DFT results

single O2-for-Se substitution in freestanding 1L InSe
functional: dielectric-dependent range-separated hybrid r2SCAN
remark: one charge is never the lowest in HSE06 (negative U); such values missed their lab check
transition level above valence band (0/-1): 3.18 eV
transition level below conduction band (0/-1): 0.00 eV
transition level relative to the vacuum level (0/-1): -3.77 eV
transition level above valence band (-1/-2): 2.75 eV
transition level below conduction band (-1/-2): 0.43 eV
transition level relative to the vacuum level (-1/-2): -4.20 eV

Rh in Fm-3m, O-O pair (interstitial O), 108-site supercell, 2.65 Å apart, sharing 1 host neighbour, each O beside 4 Rh
functional: r2SCAN
change in the relaxation volume on pairing: -0.2 Å³
largest displacement of a host atom: 0.41 Å
Bader charge of O: -0.85 e
shortest O-Rh distance: 1.91 Å

polar orthorhombic HfO2 (space group 29) with cation-site Sr at 3.12% and compensating O vacancies on 1.56% of the O sublattice, (111) film, -1% biaxial strain, one Hf31SrO63 SQS
functional: HSE06 on r2SCAN+rVV10 geometries
remark: not checked against measurements
calculated band gap (counting any defect levels): 5.30 eV

hexagonal silicon carbide in P63mc, No. 186, Ni_Si at the C-core 90° Shockley partial in the basal plane, 4H polytype, Burgers vector 1/3⟨1-100⟩, line along ⟨11-20⟩, glide plane (0001), core structure: glide set, with the double-period reconstruction, one defect per 12.3 Å of line
functional: HSE06 on r2SCAN geometries
remark: the same calculation in r2SCAN missed its lab check in Si
binding energy to the dislocation (positive if they attract, Fermi level 0.49 eV above the valence band): 1.50 eV
binding energy to the dislocation (positive if they attract, Fermi level 2.91 eV above the valence band): 0.74 eV

isolated neutral Cl–Cs diatomic system, pair energy minus the sum of the isolated-atom energies, lowest state found
functional: scalar-relativistic ωB97M-V
remark: not checked against measurements
interaction energy (1.2 Å apart): 86.18 eV
interaction energy (1.3 Å apart): 58.76 eV
interaction energy (1.4 Å apart): 39.92 eV
interaction energy (1.5 Å apart): 27.28 eV
interaction energy (1.6 Å apart): 18.57 eV
interaction energy (1.8 Å apart): 7.671 eV

In-Zn-O in the amorphous phase (In:Zn at. ratio 1:2), O atom (bonded to 3 In and 2 Zn; to 2 In and 2 Zn without the defect; 3.70 Å from the defect) at an O vacancy holding one H (charge -1; as H on metal; the missing O was bonded to 1 In and 3 Zn; nearest metals In at 1.9 Å, Zn at 1.9 Å, Zn at 2.3 Å, Zn at 2.4 Å and Zn at 3.6 Å)
functional: LAK on r2SCAN geometries
remark: such values missed their lab check; a learned potential made the glass; it may ionize in a larger cell; metals trap two of the electrons, and in HSE06 such forms are almost never as stable as charge +1
quadrupole coupling C_Q of ¹⁷O: -1.75 MHz

isolated neutral He–N diatomic system, pair potential normalized to the Coulomb repulsion of the bare nuclei, lowest electronic state obtained
functional: scalar-relativistic r2SCAN
remark: not checked against measurements
screening function (0.05 Å apart): 0.754
screening function (0.07 Å apart): 0.684
screening function (0.1 Å apart): 0.599
screening function (0.125 Å apart): 0.542
screening function (0.15 Å apart): 0.491
screening function (0.2 Å apart): 0.403

gas-phase electron-impact dissociative ionization e + MnH(CO)5 → Mn(CO)5⁺ + H + 2e
functional: B2GP-PLYP-D3(BJ)//ωB97X-D3(BJ)
remark: not checked against measurements
thermochemical threshold energy at 0 K: 11.03 eV

C14 Laves phase LuOs2
functional: PBEsol
remark: not checked against measurements
ballistic conductance per area (across the (0001) plane): 0.960 ×10¹⁵ S/m²
ballistic conductance per area (across the (10-10) plane): 0.533 ×10¹⁵ S/m²
ballistic conductance per area (across the (11-20) plane): 0.543 ×10¹⁵ S/m²
ballistic conductance per area (across the (10-11) plane): 0.710 ×10¹⁵ S/m²
ballistic conductance per area (mean over all planes): 0.736 ×10¹⁵ S/m²

Ta(CH3O)2(NH)* + H* → Ta(CH3O)(NH)* + CH3OH* on the N-terminated ε-TaN(10-11) surface
functional: harmonic transition-state theory on rev-vdW-DF2
remark: this method missed its lab check on barriers; the saddle is only one stage's, and another may be higher; DFT didn't follow the whole path
log10 of the forward rate constant in s⁻¹ (200 °C, per site at unit coverages): -17.9
log10 of the forward rate constant in s⁻¹ (300 °C, per site at unit coverages): -12.3
log10 of the forward rate constant in s⁻¹ (400 °C, per site at unit coverages): -8.4
log10 of the backward rate constant in s⁻¹ (300 °C, per site at unit coverages): 4.4

InGaZnO4 (R3m) with Ti on 11.1% of the Zn sites (1.4×10²¹ cm⁻³), crystal with Ga and Zn in separate layers, periodic array of neutral dopants, at the undoped r2SCAN lattice, no spin-orbit coupling
functional: LAK on r2SCAN geometries
remark: not checked against measurements
Fermi level above the conduction band edge (undoped host with as many electrons in rigid bands): 1.309 eV
density of states at the Fermi level (undoped host with as many electrons in rigid bands): 2.1e+21 per eV per cm³

gaseous W(NH2), name: amidotungsten
functional: B2GP-PLYP-D3(BJ)//ωB97X-D3(BJ)
remark: not checked against measurements
anion vertical detachment energy: 0.90 eV

bond scission of adsorbed CH3CO that gives CH3C* and O* on molybdenum (321)
functional: harmonic transition-state theory on RPBE//rev-vdW-DF2
log10 of the forward rate constant in s⁻¹ (200 °C): 10.0
log10 of the forward rate constant in s⁻¹ (300 °C): 10.5
log10 of the forward rate constant in s⁻¹ (400 °C): 10.9
log10 of the backward rate constant in s⁻¹ (300 °C, per site at unit coverages): -0.3

polar orthorhombic ZrO2 (space group 29) with cation-site Sc at 6.25% and compensating O vacancies on 1.56% of the O sublattice, one Zr30Sc2O63 quasi-random supercell as a single-domain (001) film, equibiaxial strain of 0%, Voigt axes set with 1 on the long axis and 3 on the polarization vector counted from the fluorite structure
functional: LDA
remark: not checked against measurements
elastic constant C44: 80 GPa
elastic constant C55: 85 GPa
elastic constant C66: 118 GPa

Mo2Cl10(s), molecular solid, C2/m, 3 f.u. per primitive cell
functional: r2SCAN+rVV10//rev-vdW-DF2
remark: the same calculation in rev-vdW-DF2 missed its lab check on differences between like compounds; melting and decomposition are ignored; the crystal's vibrations may need more k-points; the crystal's electronic state is unsure
log10 of the vapor pressure in Pa (25 °C): -1.1
log10 of the vapor pressure in Pa (50 °C): 0.2
log10 of the vapor pressure in Pa (100 °C): 2.2
log10 of the vapor pressure in Pa (150 °C): 3.7
sublimation temperature at a vapor pressure of 1 Torr: 372 K

gas-phase reaction TeF2 + H2O → TeF(OH) + HF
functional: transition-state theory on PBE0-D3(BJ)
remark: not checked against measurements; the barrier from the reactants' complex may be much higher
log10 of the rate per molecule in s⁻¹ under 100 Pa of the co-reactant (200 °C): 1.1
log10 of the rate per molecule in s⁻¹ under 100 Pa of the co-reactant (300 °C): 1.3
log10 of the rate per molecule in s⁻¹ under 100 Pa of the co-reactant (400 °C): 1.5

reaction Al(dmap)(CH3)2* → Al(CH3)2* + dmap* on Al-terminated θ-CuAl2(001), dmap: 1-dimethylamino-2-propoxide
functional: rev-vdW-DF2
Al-O distance in the transition state (breaking bond): 2.88 Å
magnitude of the transition state's imaginary frequency (rigid slab): 97 cm-1
net Bader charge on the adsorbate in the transition state: -0.77 e
zero-point correction to the forward barrier: -0.02 eV

the aqueous conversion of [MoO3(C9H6NO)(H2O)]⁻ (distorted octahedral, singlet, ligand bound by 1 phenolic O and 1 ring N) to [MoO3(C9H6NO)]⁻ (trigonal bipyramidal, singlet, ligand bound by 1 phenolic O and 1 ring N), balanced by liquid water; ligand, in any protonation state: 8-hydroxyquinolinate
functional: r2SCAN-D4/SMD//B3LYP-D4 with no outer waters
remark: not checked against measurements
standard Gibbs energy change at 25 °C: -8.7 kJ/mol

bare Si(100), with buckled dimers (p(2×2)), etch step F2(g) → 2 F (each on 1 Si) (F2 breaking its F-F bond), 1.18 nm² cell
functional: HSE06-D3(BJ)//r2SCAN+rVV10
remark: not checked against measurements
reaction energy (from the separated reactants to the product): -9.39 eV

monoclinic Al7BN8 in Cm, No. 8, aluminum-site molybdenum, ordered alloy, Wyckoff position 4b, coordinated by 4 N at an average distance of 1.90 Å
functional: r2SCAN with HSE06 band edges
remark: such peaks were too low in GaN
emission peak if radiative (electron capture at charge +2): 2.08 eV

isolated slab with 8 metal-atom layers built from bulk ferroelectric Pca21 ZrO2 in the (110) orientation, top and bottom surfaces each with 1 NH replacing oxygen per 37 Å² cell, polar direction c
functional: r2SCAN+rVV10
remark: not checked against measurements; sensitive to the arrangement of H; the k-mesh can miss a band edge
electron affinity (from the bulk band edge, mean of both faces): 1.64 eV

aqueous Si-O scission with HF2⁻ as the etching species (Si(OH)3-OSiH3 cluster for SiO2), plus 3 explicit H2O, etchant conc. 1 M, proceeding associatively
functional: ωB97M-V/C-PCM//B3LYP-D4
remark: this method missed its lab check; the change with temperature is unreliable
log10 of the Eyring rate per bond in s⁻¹ (80 °C, 1 mol/L of etchant): 4.4

reaction Ti(CH3)Cp2* → TiCp2* + CH3* on Al-terminated Al3Ti(110)
functional: harmonic transition-state theory on RPBE//rev-vdW-DF2
remark: only an estimate, as no saddle converged
log10 of the forward rate constant in s⁻¹ (200 °C): 12.4
log10 of the forward rate constant in s⁻¹ (300 °C): 12.5
log10 of the forward rate constant in s⁻¹ (400 °C): 12.5

tetragonal zinc orthostannate in P4122, No. 91, chlorine interstitial
functional: r2SCAN
distance from the Cl atom to its nearest neighbour, O (charge +1): 1.71 Å
distance from the Cl atom to its nearest neighbour, Zn (charge -1): 2.23 Å

EtSH adsorbed on β-Si3N4(0001) with 6.0 F and 6.0 NH per nm², intact molecule, surface coverage 0.67 nm^-2
functional: r2SCAN+rVV10
remark: not checked against measurements
adsorption energy (negative if bound): -0.47 eV

free-standing (001) slab of antipolar orthorhombic (Pbca) HfO2 with 6 cation layers, orientation given for a 10.0 × 5.2 × 5.0 Å bulk cell, each surface carrying 2 adsorbed H2O per 52 Å²
functional: one-shot HSE06 on r2SCAN+rVV10 orbitals and geometries
remark: the same calculation in r2SCAN+rVV10 missed its lab check
surface energy (mean of both faces, relative to the crystal and free H2O at 0 K): 0.70 J/m2
energy change from the bare film (per H2O taken up, negative if favorable): -1.710 eV

substitutional F on the O site in amorphous Ga-Zn-O (Ga:Zn = 1:2), q = +1, fluoride, d(F–Ga) = 1.86 Å, d(F–Zn) = 2.15 Å
functional: r2SCAN
remark: a learned potential made the glass
highest harmonic wavenumber of the defect's atoms, with the host held: 459 cm-1
Bader charge of that F: -0.79 e

clean Co(0001) surface, Mo atom (bonded to 6 C, and to 2 Co of the surface) of intact adsorbed Mo(CO)6, adsorbate coverage of 1.19 per nm²
functional: r2SCAN ΔSCF on r2SCAN+rVV10 geometries
remark: not checked against measurements; at best metastable, as a reacted form is lower; less sure for a transition metal in a compound
core-level Mo 3d5/2 binding-energy shift (relative to Mo bonded to 6 C in gaseous hexacarbonylmolybdenum, after adding the adsorbate-free surface's work function): -1.97 eV
initial-state part of the Mo 3d5/2 shift (relative to Mo bonded to 6 C in gaseous hexacarbonylmolybdenum, after adding the adsorbate-free surface's work function): 0.51 eV
final-state (screening) part of the Mo 3d5/2 shift (relative to Mo bonded to 6 C in gaseous hexacarbonylmolybdenum, after adding the adsorbate-free surface's work function): -2.48 eV

a parallel bilayer of MoSe2 on WSe2 in AbA CaC stacking, sites lettered from the bottom, anions in capitals, strained to a common lattice
functional: rev-vdW-DF2
remark: not checked against measurements; sensitive to the choice of valence shells
energy relative to AbA BcB stacking: 1.17 meV per unit cell
interlayer spacing between the facing atomic planes: 3.174 Å

dried a-SiO2 with strained, exposed Si atoms and 1.4 free OH groups per nm², Si atom (in C6H15O3Si; bonded to 3 O, and to O of the surface) of reacted Si(OEt)4 (split into C6H15O3Si (on O) and C2H5O (on Si)), adsorbate coverage of 0.69 per nm²
functional: PBEsol ΔSCF on r2SCAN+rVV10 geometries
remark: not checked against measurements; one small patch, and a learned potential made the glass; the surface is metastable, as it has a lower form; other products may be lower
core-level Si 2p3/2 binding-energy shift (relative to Si bonded to 4 O in gaseous Si(OEt)4): 0.68 eV

the reactant complex of the gas-phase reaction MoH2Cp2 + HOSiH2OSiH2OH → MoH(OSiH2OSiH2OH)Cp2 + H2, singlet; path: proton relay through the neighboring OH; second reactant: a molecular model of a pair of neighbouring silanols; surface modeled: silica
functional: ωB97X-D3(BJ)
Mo-H distance (bond that the reaction breaks): 1.68 Å
Mo-H Mayer bond order (bond that the reaction breaks): 0.84
H-O distance (shorter bond that the reaction breaks): 0.97 Å
H-O Mayer bond order (shorter bond that the reaction breaks): 0.88
H-O distance (longer bond that the reaction breaks): 0.98 Å
H-O Mayer bond order (longer bond that the reaction breaks): 0.88

bare TiN(100) surface, reaction [C2H3O2]* + WF6 → F* + [C2H3O2]WF5* at a full inhibitor layer of acetic acid (bound by AcOH → C2H3O2* + ½ H2; 5.6 per nm²), 1.78 nm² supercell
functional: r2SCAN+rVV10
remark: not checked against measurements; an unconfirmed saddle
transition-state energy (relative to the separated reactants): -0.44 eV